| Crystal | Case | Method | Remark | Thermochemical threshold energy at 0 K [eV] |
|---|---|---|---|---|
| gas-phase dissociative ionization e⁻ + InMeF → InMe + F⁺ + 2 e⁻ | - | B2GP-PLYP-D3(BJ)//ωB97X-D3(BJ) | not checked against measurements | 20.97 |
| Br⁻ formation from gaseous CFBr₂I by electron-induced ion-pair dissociation, leaving CFBrI⁺ | - | r2SCAN-D4//ωB97X-D3(BJ) | not checked against measurements | 6.86 |
| vapor-phase ion-pair formation reaction [LiCl]2 + e⁻ → [LiCl]⁺ + [LiCl]⁻ + e⁻ | - | PBE0-D3(BJ)//ωB97X-D3(BJ) | not checked against measurements | 11.16 |
| the gas-phase dissociative electron attachment e⁻ + SnEt4 → SnEt3⁻ + C2H5 | - | r2SCAN-D4//ωB97X-D3(BJ) | not checked against measurements | 0.87 |
| the gas-phase ion-pair formation e⁻ + Ga(NH2) → Ga⁺ + NH2⁻ + e⁻ | - | r2SCAN-D4//ωB97X-D3(BJ) | not checked against measurements | 9.20 |
| gas-phase formation of a rearranged O₂CH⁺ ion via e⁻ + Fe(O₂CH)₂ → Fe(O₂CH) + O₂CH⁺ + 2e⁻ | - | ωB97M-V//ωB97X-D3(BJ) | not checked against measurements; a ground state's spin is unsure | 12.57 |
| Si(OSiH₃)⁺ formation from gas-phase SiCl(OSiH₃) (e⁻ + SiCl(OSiH₃) → Si(OSiH₃)⁺ + Cl + 2e⁻) | - | PBE0-D3(BJ)//ωB97X-D3(BJ) | not checked against measurements | 10.98 |
| gas-phase dissociative electron attachment e⁻ + MoCpBr2 → MoBr2 + Cp⁻ | - | r2SCAN-D4//ωB97X-D3(BJ) | not checked against measurements | 2.02 |
| GeI₂⁺ formation from gas-phase GeClI₂ (e⁻ + GeClI₂ → GeI₂⁺ + Cl + 2e⁻) | - | ωB97M-V//ωB97X-D3(BJ) | not checked against measurements | 11.18 |
| ion-pair production in the gas phase (e + GeCl₂(NH₂)₂ → GeCl₂(NH₂)⁺ + NH₂⁻ + e) | - | CCSD(T)//ωB97X-D3(BJ) | not checked against measurements | 10.62 |
| gas-phase ion-pair formation e⁻ + GaMe2(NH2) → GaMe2⁺ + NH2⁻ + e⁻ | - | PBE0-D3(BJ)//ωB97X-D3(BJ) | not checked against measurements | 9.22 |
| the gas-phase dissociative electron attachment e⁻ + W(iPr)F5 → WF5⁻ + iPr | - | PBE0-D3(BJ)//ωB97X-D3(BJ) | not checked against measurements | -0.43 |
| gas-phase dissociative electron attachment e⁻ + InF3(NCMe) → InF2(NCMe)⁻ (as loosely held pieces) + F | NCMe: acetonitrile | r2SCAN-D4//ωB97X-D3(BJ) | not checked against measurements | 1.66 |
| gas-phase dissociative ionization e⁻ + HfH(iPr)3 → HfH(iPr)2 + iPr⁺ + 2 e⁻ | - | ωB97M-V//ωB97X-D3(BJ) | not checked against measurements | 10.49 |
| gas-phase dissociative ionization e⁻ + Si(nPr)F2 → Si(nPr)F⁺ + F + 2 e⁻ | - | CCSD(T)//ωB97X-D3(BJ) | not checked against measurements | 13.57 |
| dissociative electron attachment to gas-phase AlH₂Br yielding Br⁻ and AlH₂ | - | B2GP-PLYP-D3(BJ)//ωB97X-D3(BJ) | not checked against measurements | 1.16 |
| gas-phase ion-pair formation e⁻ + CF3C≡CF → CF3CC⁺ (rearranged) + F⁻ + e⁻ | parent molecule: tetrafluoropropyne | CCSD(T)//ωB97X-D3(BJ) | not checked against measurements | 12.39 |
| the gas-phase dissociative ionization e⁻ + Hf(NMe2)2(OiPr) → Hf(NMe2)2 + OiPr⁺ (rearranged) + 2 e⁻ | - | ωB97M-V//ωB97X-D3(BJ) | not checked against measurements | 10.51 |
| electron-induced heterolytic cleavage TiH₃Cl → TiH₂Cl⁺ + H⁻ with isomerization of the cation in the gas phase | - | PBE0-D3(BJ)//ωB97X-D3(BJ) | not checked against measurements | 8.95 |
| dissociative electron attachment to gas-phase WClBr₂ yielding Br⁻ and WClBr | - | ωB97M-V//ωB97X-D3(BJ) | not checked against measurements; a ground state's spin is unsure | 0.50 |
| dissociative electron attachment to gas-phase CuH₂ yielding H⁻ and CuH | - | B2GP-PLYP-D3(BJ)//ωB97X-D3(BJ) | not checked against measurements | 0.08 |
| the gas-phase dissociative ionization e⁻ + InFBr2 → InBr2 + F⁺ + 2 e⁻ | - | CCSD(T)//ωB97X-D3(BJ) | not checked against measurements | 21.84 |
| dissociative electron capture by HfCl₂(NH₂) in the gas phase giving HfCl₂ + NH₂⁻ | - | PBE0-D3(BJ)//ωB97X-D3(BJ) | not checked against measurements | 4.03 |
| gas-phase dissociative electron attachment e⁻ + TiCpBr3 → TiBr3 + Cp⁻ | - | r2SCAN-D4//ωB97X-D3(BJ) | not checked against measurements | 1.54 |